{"compound": "KTlTe2", "space_group": "I4/mcm, No. 140", "method": "r2SCAN meta-GGA", "harmonic mean of the directional hole effective masses [m₀]": 0.640}
{"compound": "BeAg2I3Br", "space_group": "Cm", "method": "r2SCAN meta-GGA", "remark": "doubtful", "harmonic mean of the directional hole effective masses [m₀]": 0.735}
{"compound": "Na2AgTlBr6", "space_group": "R3, No. 146", "method": "r2SCAN meta-GGA", "remark": "doubtful", "harmonic mean of the directional hole effective masses [m₀]": 1.724}
{"compound": "Ca4Bi6O13", "space_group": "Amm2, No. 38", "method": "DFT-LDA", "harmonic mean of the directional hole effective masses [m₀]": 1.213}
{"compound": "MgIn2GeN4", "space_group": "I-42m, No. 121", "method": "r2SCAN meta-GGA", "harmonic mean of the directional hole effective masses [m₀]": 0.339}
{"compound": "Mg2HgZnS4", "space_group": "P3m1, No. 156", "method": "LMBJ", "harmonic mean of the directional hole effective masses [m₀]": 0.653}
{"compound": "Sr4SnSe5", "space_group": "R-3m", "method": "OFR2", "harmonic mean of the directional hole effective masses [m₀]": 2.478}
{"compound": "CsRbNa2S2", "space_group": "P4mm, No. 99", "method": "WC", "harmonic mean of the directional hole effective masses [m₀]": 1.237, "shear modulus (VRH average) [GPa]": 12.23, "Hill-averaged Young's modulus [GPa]": 31.34, "C11 [GPa]": 44.92, "C12 [GPa]": 8.60}
{"compound": "LuGaO3", "space_group": "R32, No. 155", "method": "r2SCAN meta-GGA", "harmonic mean of the directional hole effective masses [m₀]": 2.054}
{"compound": "Ba2ScAgO4", "space_group": "P4/mmm, No. 123", "method": "vdW-DF3-opt1", "harmonic mean of the directional hole effective masses [m₀]": 0.878, "shear modulus (VRH average) [GPa]": 35.09, "Hill-averaged Young's modulus [GPa]": 93.53, "C11 [GPa]": 175.2, "C12 [GPa]": 53.56}
{"compound": "K4H4TeS3", "space_group": "P1, No. 1", "method": "HSE06 hybrid DFT", "harmonic mean of the directional hole effective masses [m₀]": 1.988, "ΔH_mix relative to KHTe (P1) and KHS (P1) [meV atom⁻¹]": 9.901}
{"compound": "Al5PAsSb3", "space_group": "R3m, No. 160", "method": "r2SCAN+D4", "harmonic mean of the directional hole effective masses [m₀]": 0.244}